| compound | space group | case | method | remark | result |
|---|---|---|---|---|---|
| B2BaO7Sc2 | Cmcm | - | GGA-PBEsol | - | directionally averaged hole effective mass (harmonic mean) 2.245 m₀ |
| CuBS2 | P21 | -0.75% uniaxial strain along [001] | GGA-PBEsol | - | directionally averaged hole effective mass (harmonic mean) 1.316 m₀; ΔE vs. the undeformed cell 0.434 meV atom⁻¹; σ_uniaxial (tensile > 0) -1.162 GPa |
| C6H11NSe5 | P1 | at 8 GPa | r2SCAN+D3(BJ) | - | directionally averaged hole effective mass (harmonic mean) 1.102 m₀ |
| C4H7BrINTe2 | Cc | - | MS-B86bl | - | directionally averaged hole effective mass (harmonic mean) 2.568 m₀ |
| C7H6FN3O4S2 | P1 | - | r2SCAN+D3(BJ)-ATM | doubtful | directionally averaged hole effective mass (harmonic mean) 5.285 m₀ |
| aluminium tetraoxycarbide | Cmc2_1 | +2% biaxial strain in the (001) plane, other dimensions held | HSE | doubtful | directionally averaged hole effective mass (harmonic mean) 7.497 m₀ |
| HfO5W | Pm | +1% biaxial strain in the (001) plane | GGA-PBEsol | - | directionally averaged hole effective mass (harmonic mean) 2.350 m₀; ΔE vs. the undeformed cell 3.031 meV atom⁻¹; average in-plane stress (σxx + σyy)/2 (tensile > 0) 4.099 GPa |
| C2CaCdO6 | R-3 | on the lattice of CaMgC2O6 | MS1 | - | directionally averaged hole effective mass (harmonic mean) 1.781 m₀ |
| ordered CdTe0.75Se0.25 | P-43m | -0.8% biaxial strain in the (001) plane | r²SCAN | - | directionally averaged hole effective mass (harmonic mean) 0.212 m₀; ΔE vs. the undeformed cell 0.657 meV atom⁻¹; average in-plane stress (σxx + σyy)/2 (tensile > 0) -0.333 GPa |
| Ag2S2SiTe2Zn | C2 | - | GGA-PBEsol | doubtful | directionally averaged hole effective mass (harmonic mean) 0.295 m₀ |
| CaO6Pb2Ti | F-43m | on the lattice of SrTiPb2O6 | r²SCAN | doubtful | directionally averaged hole effective mass (harmonic mean) 1.399 m₀ |
| cubic Ba2BiO6Ta | Fm-3m | at 5 GPa | GGA-PBEsol | - | directionally averaged hole effective mass (harmonic mean) 0.346 m₀ |